Calculated properties

near-interface As vacancy at Al₂O₃ on As-terminated GaAs(001), 9.4 Å into the GaAs from interface 1, the upper As-terminated (001) face of GaAs against Al2O3, at a site bonded to 4 Ga / HSE06 (remark: one site in one model; a metastable level; this method missed its lab check) / ε_vert(+3→+2) − E_VBM(GaAs) 0.49 eV / Franck-Condon shift in the final state of the +3 → +2 charge transition 0.36 eV / ε_vert(+2→+3) − E_VBM(GaAs) -0.31 eV / Franck-Condon shift in the final state of the +2 → +3 charge transition 0.43 eV / ΔQ (+3/+2) 5.1 amu^½ Å